formula & system & theory & remark & minimum segregation energy over all sites, relative to a substitutional site in bulk Mo (negative if bound) [eV] \\
\hline
Mg in the Mo Σ17 (530)[001] symmetric tilt GB (bcc) & one impurity atom per 0.87 nm² & r2SCAN meta-GGA & this method missed its lab check & -0.36 \\